First-principles data

Calculations on the band of the O-H stretch of weakly hydrogen-bonded OH bonded to Hf and Si (one mode per cell) at the reacting site after the step O-HfCl3* + tBuOH → O-HfCl2(OtBu)* + HCl (earlier: HfCl4 binds at O-H and loses Cl as HCl) on (101) surface of α-cristobalite SiO₂ with 4.9 Q³ silanols/nm² (cell area 1.6 nm²) with DFT-PBEsol (remark: such values missed their lab check in r2SCAN+rVV10; the product may have lower forms) yield a harm. freq. of 3437 1/cm.
With DFT-r2SCAN, we obtain for Ga on Zr's site next to La on Zr's site in monoclinic ZrO2 in P21/c (charge -2) (remark: such values missed their lab check) an initial-state ΔEB(O 1s) w.r.t. perfect crystal (one atom at r = 3.2 Å from defect center, higher-valued of 2 site types at this r) of -0.38 eV, an initial-state shift in O 1s core-electron binding energy (ΔCEBE) from its perfect-crystal value, for a single atom 3.3 Å from the defect center of -0.60 eV, an initial-state shift in O 1s core-electron binding energy (ΔCEBE) from its perfect-crystal value, for a single atom 3.4 Å from the defect center of -1.07 eV, an initial-state shift in O 1s core-electron binding energy (ΔCEBE) from its perfect-crystal value, for a single atom 3.5 Å from the defect center of -0.38 eV, an initial-state shift in O 1s core-electron binding energy (ΔCEBE) from its perfect-crystal value, for a single atom 3.9 Å from the defect center of -0.23 eV and an initial-state shift in O 1s core-electron binding energy (ΔCEBE) from its perfect-crystal value, for a single atom 4.0 Å from the defect center of -0.52 eV.
With r²SCAN+rVV10, we obtain for the P21/c monoclinic phase of Hf₀.₅Zr₀.₅O₂ with Ti dopants occupying 12.5% of cation sites (lattice-matched to the polar phase's (111) plane under +2% biaxial strain, own minimum-energy orientation, cation disorder from a single Hf₁₄Zr₁₄Ti₄O₆₄ SQS) an effective coordination number of Ti of 6.1, a mean bond length around Ti of 2.024 Å, an effective coordination number of Hf of 6.7, a mean bond length around Hf of 2.122 Å, an effective coordination number of Zr of 6.7 and a mean bond length around Zr of 2.133 Å.
With LAK on r²SCAN geometries, we obtain for a Ga atom (with a share of the trapped electrons; neighbours O at 1.88, 1.92 and 1.93 Å; nearest metal Ga at 2.78 Å; 1.42 Å from the defect) at an O vacancy (charge 0; the missing O was bonded to 3 Ga; nearest metals Ga at 1.4 Å, Ga at 1.7 Å, Ga at 2.5 Å, Ga at 3.3 Å and Ga at 3.4 Å) in a-Ga₂O₃ (remark: such values missed their lab check; a learned potential made the glass) a ⁷¹Ga quadrupole coupling constant (C_Q) of -24.2 MHz and an EFG tensor asymmetry of 0.20.
Calculations on wurtzite Al0.67Sc0.33N with Zn on 2.08% of the cation sites and Hf on 2.08% of the cation sites (stress-free, one quasi-random Al30Sc16HfZnN48 cell, uniform polarization reversal through the layered hexagonal structure) with HSE06 on r²SCAN+rVV10 geometries yield a theoretical band gap (at the transition state) of 2.9 eV.
With DFT-r2SCAN, we obtain for a pair made of a C dopant on a N site and a C dopant on a N site in sinoite (Si₂N₂O) (charge state +2) a N Bader charge (one atom, 2.9 Å from the defect center) of -2.31 e, an O Bader charge (one atom, 2.9 Å from the defect center) of -1.62 e, an O Bader charge (one atom, 3.0 Å from the defect center) of -1.63 e, an O Bader charge (one atom, 3.2 Å from the defect center) of -1.62 e, a N Bader charge (one atom, 3.4 Å from the defect center) of -2.31 e and a N Bader charge (one atom, 3.6 Å from the defect center) of -2.30 e.
With HSE06 on r²SCAN geometries, we obtain for an H atom (neighbours Zn at 1.70 Å (which has 3 O), In at 1.91 Å (5 O), In at 2.18 Å (5 O); nearest O at 2.41 and 2.47 Å) at interstitial H (charge -1; as H on metal; nearest metals Zn at 1.7 Å, In at 1.9 Å, In at 2.2 Å, In at 2.8 Å and In at 3.2 Å) in amorphous In-Ga-Zn oxide (In:Ga:Zn = 3:1:2) (remark: such values missed their lab check, which had only other elements; a learned potential made the glass; usually not the lowest form at this charge) an electric quadrupole coupling constant C_Q of the ²H nucleus of -0.039 MHz and an EFG tensor asymmetry of 0.87.
With r²SCAN+rVV10, we obtain for an isolated Zr adatom at a close-packed step edge of Ir(100) (remark: this method missed its lab check on metal adatoms) a step-foot adsorption energy, E_ads = E(slab+atom) − E(slab) − E(atom) of -9.253 eV.
With DFT-r2SCAN, we obtain for a Zn atom (bonded to 5 O at 1.95 to 2.25 Å) in a-InGaZnO (In:Ga:Zn = 2:1:3) (quenched structure 4, no defects) (remark: such values missed their lab check; a learned potential made the glass) a zinc-67 quadrupolar coupling C_Q of 27.2 MHz and an EFG tensor asymmetry of 0.27.
With one-shot HSE06 on r²SCAN+rVV10 orbitals and geometries, we obtain for a free-standing (010) slab of polar orthorhombic (Pca21) ZrO₂ with 6 cation layers (gadolinium substituted for zirconium in the outermost cation layer, 2 Gd and 1 oxygen vacancy per 54 Å² (2×1) cell, bare surfaces, polar axis along c) (remark: the same calculation in r2SCAN+rVV10 missed its lab check; the doped film is only metastable with the dopants in the middle; includes a rearrangement of a face with the dopants in the middle) an energy of segregation from the middle of the film (negative if exothermic) of 0.214 eV per Gd.
Calculations on interstitial O in hexagonal La2O3 in P-3m1 (net spin 0 μB at charge 0 and 1 μB at charge -1, in a metastable form at charge -1) with HSE06 + one-dimensional multiphonon theory (remark: one charge is never the lowest (negative U); from an extrapolated curve; such values missed their lab check badly, and real capture can be far faster) yield a direct nonradiative multiphonon electron capture cross section at T = 300 K, initial charge state 0 of 5.3e-16 cm², a direct nonradiative multiphonon electron capture cross section at T = 150 K, initial charge state 0 of 8.1e-17 cm², a direct nonradiative multiphonon electron capture cross section at T = 450 K, initial charge state 0 of 1.2e-15 cm², a direct multiphonon electron capture coefficient at 300 K for the defect in charge state 0 of 6e-09 cm³/s and a thermal activation energy of σn near 300 K, electron capture at q = 0 of 0.06 eV.
With r²SCAN+rVV10, we obtain for antipolar orthorhombic (Pbca) HfO2 with Sc on 6.25% of the cation sites and compensating vacancies on 1.56% of the O sites (clamped to the polar phase's (111) plane at +3% biaxial strain, in its own lowest orientation, one quasi-random Hf30Sc2O63 cell) (remark: not checked against measurements) a shortest lattice parameter of the pseudocubic cell of 5.073 Å, an intermediate pseudocubic lattice constant of 5.108 Å and a pseudocubic long-axis length of 5.290 Å.